Calculated properties

According to r²SCAN ΔSCF, a Ga atom (with a share of the trapped electrons; neighbours O at 1.88, 1.92 and 1.95 Å; nearest metal Zn at 2.44 Å; 4.25 Å from the defect) at an O vacancy holding one H (charge -1; as H on metal; the missing O was bonded to 2 In and 1 Zn; nearest metals In at 2.0 Å, In at 2.1 Å, Zn at 2.7 Å, Zn at 3.5 Å and In at 3.6 Å) in InGaZnO₄ (amorphous, low density, 5.53 g/cm³) (remark: not checked against measurements; a learned potential made the glass; it may ionize in a larger cell; metals trap two of the electrons, and in HSE06 such forms are almost never as stable as charge +1; without the cell's charged background, about 0.2 eV higher per unit of positive charge) has a Ga 2p BE shift vs. mean Ga BE of the defect-free film of -0.95 eV.